MgVO3 (space group Cmcm)
functional: r2SCAN+U shifted to the HSE06 gap
index of refraction for a-polarized light (589 nm): 1.71
refractive index at 589 nm for light polarized along b: 1.91
RI at 589 nm (along c): 1.79